Calculated properties

[HSE06 on r²SCAN geometries] amorphous InGaZnO4 of low density (5.53 g/cm³), Zn atom (bonded to 5 O; 3.97 Å from the defect) at interstitial H (charge -1; as H on metal; nearest metals In at 1.9 Å, In at 2.3 Å, Ga at 3.2 Å, In at 3.2 Å and In at 3.3 Å) (remark: such values missed their lab check; a learned potential made the glass; usually not the lowest form at this charge): C_Q (e²qQ/h) of ⁶⁷Zn = 17.2 MHz